Computed values

tetragonal Mn2Cu9Sb (space group #123) was studied in SevenNet-0 (machine-learned potential), where its formation energy per atom equals 0.11 eV/atom.

La2SnBr2 (space group R-3m) was studied in TPSS (remark: doubtful: it includes the strain energy of another functional's geometry), where its formation energy per atom equals -1.50 eV/atom.

Within GGA-PBEsol, Ge6SSe4Te (space group Cm) is found to have a formation energy per atom of -0.22 eV/atom.

monoclinic Zn2SiAs3 (space group #8) was studied in GGA-PBEsol (remark: doubtful: it relaxed to a cell whose proportions differ from the given one's by over 8%), where its formation energy per atom equals -0.10 eV/atom.